DFT results

PET-OMat-S (machine-learned potential) run on InVC2 (space group R3m) finished: volume = 14.1 Å³/atom
Tersoff (force field) run on zinc-blende Si0.5Ge0.5 finished: volume = 21.3 Å³/atom